2H-BaNiO3 [P63/mmc], Br substituting for O, 5.56% Br by DFT (r2SCAN) → computed max. energy gap near E_F 0.553 eV, computed gap between the highest occupied and lowest unoccupied levels 0.135 eV
CuBSSe [No. 24], phosphorus incorporated on the sulfur sublattice, 1 in 8 by hybrid DFT (HSE06) → computed max. energy gap near E_F 1.460 eV, computed gap between the highest occupied and lowest unoccupied levels 0.772 eV, total magnetic moment per cell 1 Bohr magnetons, largest on-site spin moment 0.187 Bohr magnetons